Computed values

Calculations on Nb2Ni3S8 [P-3m1] with r2SCAN+D3(BJ) (remark: not the ground state) yield a largest local spin magnetic moment μ_spin of 1.340 Bohr magnetons.
With r2SCAN+SOC, we obtain for Cs2UCl6 [P-3m1] a largest local spin magnetic moment μ_spin of 1.898 Bohr magnetons and a largest orbital moment magnitude on any atom of 1.089 Bohr magnetons.
Calculations on FeCs2BrF6 [I4/mmm] (+1.2% strain applied along the [110] axis) with HSE12 yield a largest local spin magnetic moment μ_spin of 4.363 Bohr magnetons.
Calculations on CuS2O7 [P-1] (9 GPa) with r2SCAN yield a largest local spin magnetic moment μ_spin of 0.752 Bohr magnetons.
Calculations on MnCa2S3 [C2/m] (4 GPa) with HSE06 yield a largest local spin magnetic moment μ_spin of 4.392 Bohr magnetons.
Calculations on Ag2Mo [Immm] with HSE06 (remark: doubtful) yield a largest local spin magnetic moment μ_spin of 1.432 Bohr magnetons.
Calculations on Al3CrZn2O8 [R-3m] with M06-SX yield a largest local spin magnetic moment μ_spin of 2.986 Bohr magnetons.
With HSE06, we obtain for InTiSc2O6 [R3] a largest local spin magnetic moment μ_spin of 0.811 Bohr magnetons.